We ran ωB97M-V//r2SCAN+rVV10 on the reaction Al* + 3 F* + 3 HBr(g) → Al vacancy + AlBr3(g) + 3 HF(g) at a top Al atom (originally bonded to 6 F) on (01-12) surface of α-AlF3 at its hexacoordinate site (surface unit cell of 1.92 nm²) (remark: r2SCAN+rVV10 missed its lab check on which materials etch) and found that its ΔE_overall per atom removed is 6.18 eV. We ran rev-vdW-DF2//r2SCAN+rVV10 on the reaction Zr* + 4 F* + 2 Hacnac(g) → Zr vacancy + ZrF2(acnac)2(g) + 2 HF(g) (acnac = 4-iminopent-2-en-2-olate) at a top Zr atom (originally bonded to 6 F) on β-ZrF4(100) surface (surface unit cell of 1.54 nm²) (remark: r2SCAN+rVV10 missed its lab check on which materials etch) and found that its ΔE_overall per atom removed is 2.67 eV. When the reaction Zr* + 4 F* + 3 HCl(g) → Zr vacancy + ZrFCl3(g) + 3 HF(g) at a top Zr atom (originally bonded to 6 F; already out on the surface, 6.4 Å from its lattice site) on surface-fluorinated monoclinic ZrO2(-111) (F coverage: 18.0 atoms/nm²) (on a reconstructed surface, cell area 1.33 nm²) is calculated with r2SCAN+rVV10 (remark: this method missed its lab check on which materials etch; the surface has many rebuilt forms, and lower ones may exist; the surface is metastable, as it has a lower form), the ΔE_overall per atom removed is 3.12 eV. When the reaction Y* + 3 HCl(g) + DME(g) → Y vacancy holding 3 H + YCl3(DME)(g) (DME = 1,2-dimethoxyethane) at a top Y atom (originally bonded to 5 O) on clean Y2O3(111) surface of the bixbyite phase (surface unit cell of 1.94 nm²) is calculated with RPBE//r2SCAN+rVV10 (remark: not checked against measurements), the ΔE_overall per atom removed is -1.99 eV.